- OH-terminated amorphous HfO2 (6.7 OH nm⁻²), surface Hf atom (bonded to 6 O, and to O of the adsorbate; 3.3 Å below the adsorbate-free surface's top heavy atom) beside intact adsorbed EtOH, 0.84 nm⁻² coverage: r²SCAN ΔSCF on r²SCAN+rVV10 geometries (remark: its lab check passed, but had no case like this; one small patch, and a learned potential made the glass; its calibration, in a metal, may not carry over; less sure for a transition metal in a compound) Hf 4f7/2 XPS peak position on a binding-energy scale zeroed at the adsorbate-free surface's vacuum level and calibrated with one measured line 20.81 eV